Calculated properties

[r2SCAN+rVV10] amorphous RuO₂ film on Ru(0001) bearing 3.8 OH/nm² (model of the native oxide on Ru), reaction O-H* + Ru(tmm)(CO)3 → O-Ru(CO)3(tmm·H)* (Ru(tmm)(CO)3 = tricarbonyl(trimethylenemethane)ruthenium) at a full inhibitor layer of acetic acid (bound by AcOH + OH* → C2H3O2* + H2O; 3.8 per nm²), less one molecule per cell,, lateral cell area: 1.57 nm² (remark: one patch of a glass that a learned potential made; other bonds change too; the reference layer relaxed to a lower form): net Bader charge of the reacting O atom at the TS = -0.96 e, net Bader charge of the reacting H atom at the TS = 0.31 e, net Bader charge of the reacting Ru atom at the TS = 0.96 e, net Bader charge of the reacting C atom at the TS = -0.25 e
[r2SCAN+rVV10] bare W(110), tetrakis(tert-butoxo)hafnium adsorbed on a full inhibitor layer of butylphosphonic acid (bound by BuPO3H2 → PC4H10O3* + ½ H2; 5.4 per nm²), less one molecule per cell,, 1.48 nm² cell (remark: not checked against measurements; the reference layer relaxed to a lower form): molecular adsorption energy (negative if bound) = -0.86 eV